First-principles data

B3LYP-D4/C-PCM with no outer waters run on water-solvated [Ce(H₂PO₄)₃(H₂O)₆] complex, tricapped trigonal prismatic, doublet, ligand bound by 3 phosphoryl O, protonated at phosphoryl O ×6; ligand, in any protonation state: phosphate finished: shortest Ce–O(phosphoryl) bond length = 2.454 Å, d_max(Ce–O_phosphoryl) = 2.501 Å, r_min(Ce–O_water) = 2.621 Å, longest Ce–water bond distance = 2.757 Å